At the r2SCAN+rVV10 level, PdTe (R-3m) shows a formation energy of -0.26 eV per atom. Experimentally, PdTe (P63/mmc) has a formation enthalpy of -9 kcal/mol (298 K).
According to r2SCAN+rVV10, from the optical spectrum, KYNi2Te4 (P4mm) has a plasma energy of the free electrons of 4.49 eV.
At the r2SCAN level, LuY4In3 (P-31m) shows a volume of 28.9 Å³ per atom.
At the BSE on r2SCAN level, BeCH4Br2 (Ama2) shows a linear dichroism of the Be K edge of 9.8 Mb and a depth of the Be K edge's first peak under the conduction band by the Bethe-Salpeter equation of 3.2 eV.